First-principles data

Formula & Symmetry & Case & Method & Result \\
\hline
sinoite (disilicon dinitride oxide) & - & V$_\text{O}$-N$_\text{O}$ associate, charge state +2, total spin 1/2, point group approx. Cs & PBEsol on HSE06 geometries & total nitrogen spin population 0.96 electrons; total oxygen spin population 0.03 electrons; total silicon spin population 0.01 electrons \\
wurtzite ZnO & P63mc & N on O's site next to interstitial Zn, charge +2, spin 1/2, about C1 symmetry & HSE06 & total nitrogen spin population 0.73 electrons; total oxygen spin population 0.18 electrons; total zinc spin population 0.09 electrons \\
β-silicon nitride & - & N$_\text{Si}$, charge state +2, total spin 1/2, point group approx. Cs & PBEsol on HSE06 geometries & total nitrogen spin population 0.97 electrons; total silicon spin population 0.03 electrons \\
low quartz (silica) & - & N$_\text{i}$, 0 charge state, S = 1/2, symmetry close to C1 & HSE06 & total nitrogen spin population 0.36 electrons; total oxygen spin population 0.62 electrons; total silicon spin population 0.02 electrons \\